## wurtzite AlN, tantalum substituting for aluminum, charge 0, spin 1, about C3v symmetry, nucleus: Al with 4 N at 1.87 to 1.91 Å, 3.31 Å from the atom with the most spin, mean of 3 alike
DD-PBE0 on HSE06 geometries results
remark: the isotropic part lacks core polarization
²⁷Al Fermi contact coupling A_iso: 7.88 MHz
²⁷Al anisotropic hyperfine constant b (A∥ = a + 2b): 0.60 MHz

## corundum (Al2O3), defect pair of silicon substituting for aluminum and carbon substituting for aluminum, charge +1, spin 1/2, about C3 symmetry, nucleus: Al with 6 O at 1.82 to 2.17 Å, 3.0 Å from the atom with the most spin, mean of 3 alike
HSE06 results
remark: the isotropic part lacks core polarization
²⁷Al Fermi contact coupling A_iso: 5.60 MHz
²⁷Al anisotropic hyperfine constant b (A∥ = a + 2b): 1.16 MHz